{"formula": "tantalum molybdenum carbide (TaMoC)", "sg": "C2/m", "case": "(100) face", "xc": "r2SCAN meta-GGA", "work function [eV]": 4.68}
{"formula": "Fe2MoAl", "sg": "Fm-3m", "case": "(110) surface", "xc": "r2SCAN meta-GGA", "work function [eV]": 4.72}
{"formula": "Sc-Ni-Al compound ScNiAl₂", "sg": "Cmcm", "case": "(041) face, spin-unpolarized", "xc": "r2SCAN meta-GGA", "work function [eV]": 3.92}
{"formula": "Mn4GaGe", "sg": "P-6m2", "case": "(11-20) surface", "xc": "r2SCAN meta-GGA", "work function [eV]": 4.34}
{"formula": "vanadium iron carbide (V₂Fe₂C₃)", "sg": "C2/m", "case": "(112) face", "xc": "r2SCAN meta-GGA", "work function [eV]": 4.46}
{"formula": "Mo-Cr-Al compound MoCr₂Al₈", "sg": "C2/m", "case": "(112) face", "xc": "r2SCAN meta-GGA", "work function [eV]": 4.22}
{"formula": "Zr-Ta-Co compound ZrTaCo₂", "sg": "P2₁/m", "case": "(001) face, spin-unpolarized", "xc": "GGA-PBEsol", "work function [eV]": 3.74}
{"formula": "Fe-Ni compound FeNi₂", "sg": "Cmcm", "case": "(310) face", "xc": "r2SCAN meta-GGA", "work function [eV]": 4.66}
{"formula": "radium germanide (Ra₂Ge)", "sg": "Fm-3m", "case": "(110) face", "xc": "r2SCAN meta-GGA", "work function [eV]": 2.22}
{"formula": "nickel thorium nitride (NiTh₄N₄)", "sg": "I4/mmm", "case": "(001) face, spin-unpolarized", "xc": "r2SCAN meta-GGA", "work function [eV]": 3.02}
{"formula": "Mn-Zn-Ga compound Mn₃Zn₂Ga", "sg": "P-3m1", "case": "(10-12) face", "xc": "r2SCAN meta-GGA", "work function [eV]": 4.47}
{"formula": "W-Mn-Al compound WMn₅Al₂", "sg": "P4/mmm", "case": "(113) face", "xc": "r2SCAN meta-GGA", "work function [eV]": 4.29}
{"formula": "Mn2Fe2Co", "sg": "R-3m", "case": "(01-15) surface", "xc": "r2SCAN meta-GGA", "work function [eV]": 4.44}
{"formula": "Ni2Cu", "sg": "P-3m1", "case": "(10-10) surface", "xc": "r2SCAN meta-GGA", "work function [eV]": 4.63}
{"formula": "molybdenum iron aluminum silicide (MoFe₃Al₆Si₂)", "sg": "R-3m", "case": "(0001) face", "xc": "r2SCAN meta-GGA", "work function [eV]": 3.78}
{"formula": "Nb-Tc compound NbTc₂", "sg": "I4/mmm", "case": "(102) face", "xc": "r2SCAN meta-GGA", "work function [eV]": 4.48}
{"formula": "D03 Ta3W", "sg": "Fm-3m", "case": "(111) surface", "xc": "r2SCAN meta-GGA", "work function [eV]": 3.91}
{"formula": "Zr-Tc compound ZrTc", "sg": "Pm-3m", "case": "(111) face", "xc": "r2SCAN meta-GGA", "work function [eV]": 3.79}
{"formula": "Cr2FeP3", "sg": "P21/c", "case": "(11-1) surface", "xc": "r2SCAN meta-GGA", "work function [eV]": 5.05}
{"formula": "lanthanum cobalt silicide (LaCoSi₂)", "sg": "Cmcm", "case": "(101) face", "xc": "r2SCAN meta-GGA", "work function [eV]": 3.65}
{"formula": "Ti-Ag compound TiAg₄", "sg": "I4/m", "case": "(110) face", "xc": "r2SCAN meta-GGA", "work function [eV]": 4.30}
{"formula": "YMgCu4", "sg": "P63mc", "case": "(10-10) surface", "xc": "r2SCAN meta-GGA", "work function [eV]": 3.36}
{"formula": "Mn-Fe-Pd compound MnFePd₂", "sg": "P4/mmm", "case": "(103) face", "xc": "r2SCAN meta-GGA", "work function [eV]": 4.46}
{"formula": "cobalt aluminum silicide (Co₅AlSi₂)", "sg": "Immm", "case": "(114) face", "xc": "GGA-PBEsol", "work function [eV]": 4.97}
{"formula": "lithium nickel nitride (Li₅NiN₂)", "sg": "P6/mmm", "case": "(10-10) face", "xc": "r2SCAN meta-GGA", "work function [eV]": 1.77}
{"formula": "Re3Si", "sg": "R-3c", "case": "(11-23) surface", "xc": "GGA-PBEsol", "work function [eV]": 4.95}
{"formula": "Mg7Ga4", "sg": "P-6m2", "case": "(11-20) surface", "xc": "r2SCAN meta-GGA", "work function [eV]": 3.78}
{"formula": "Ba-Cd-In-Bi compound BaCdInBi₂", "sg": "R-3m", "case": "(10-14) face", "xc": "r2SCAN+rVV10", "work function [eV]": 3.50}
{"formula": "Mn-Pd compound Mn₃Pd", "sg": "Immm", "case": "(10-1) face", "xc": "r2SCAN meta-GGA", "work function [eV]": 4.28}
{"formula": "scandium zirconium oxide (Sc₂ZrO)", "sg": "Cmmm", "case": "(100) face", "xc": "r2SCAN meta-GGA", "work function [eV]": 3.53}
{"formula": "thorium gold arsenide (Th₄AuAs₃)", "sg": "Cmcm", "case": "(111) face", "xc": "r2SCAN+rVV10", "work function [eV]": 3.21}
{"formula": "Na-Cd-Bi compound NaCdBi", "sg": "Pnma", "case": "(012) face", "xc": "r2SCAN+rVV10", "work function [eV]": 3.78}